Simulation summary

Se site substituted by NO in free-standing 2D 1T-PtSe2; r2SCAN+rVV10 (remark: such values missed their lab check); (0/+1) level relative to the valence band maximum: -0.08 eV; (0/+1) level's depth below the conduction band minimum: 1.65 eV; charge-state transition energy E(+1/0) on the absolute vacuum scale: -6.03 eV
non-crystalline Ga-Zn oxide of metal composition Ga:Zn = 1:5, Zn atom (neighbours O at 1.89 and 1.97 Å; H at 1.58 Å; nearest metal Zn at 3.16 Å; 1.58 Å from the defect) at an O vacancy with one H 2.4 Å away (charge 0; as H on metal; the missing O was bonded to 1 Ga and 3 Zn; the metals nearest to the vacant site are Ga at 1.7 Å, Zn at 2.1 Å, Zn at 2.1 Å, Zn at 2.5 Å and Ga at 3.2 Å); LAK on r2SCAN geometries (remark: not checked against measurements; a learned potential made the glass; the isotropic part lacks core polarization; this form is never the stable one in HSE06); ⁶⁷Zn isotropic hf coupling: -17.8 MHz; principal ⁶⁷Zn hyperfine coupling constant of smallest magnitude: -11.1 MHz; principal value of A(⁶⁷Zn) with the second-largest magnitude: -20.5 MHz; largest-magnitude ⁶⁷Zn A-tensor principal component: -21.9 MHz
AlN (aluminium nitride), Pd atom occupying an Al lattice site (Pd_{Al}), charge -3, atom: Al with 4 N at 1.84 to 1.98 Å and 1 Pd at 2.58 Å, 2.6 Å from the defect; r2SCAN ΔSCF (remark: such values missed their lab check, which had only other elements); ΔBE(Al 2p) vs. defect-free bulk: -1.66 eV; Al 2p initial-state CLS vs. defect-free bulk: -1.50 eV; final-state term of the Al 2p CLS (referenced to the defect-free bulk): -0.16 eV
Ge–Si bond oxidation by aqueous H2O2/NH3 in the GeH(SiH3)2-SiH3 cluster model of SiGe, +3 explicit H2O, [etchant] = 1 mol/L, preassociated, alternative to the lowest path, stepwise oxidation; ωB97M-V/C-PCM//B3LYP-D4 (remark: this method missed its lab check; ωB97M-V's barriers for Ge and SiGe are far above those from measured etch rates); largest free energy barrier at 25 °C measured from the reactants or any preceding minimum: 84.2 kJ mol⁻¹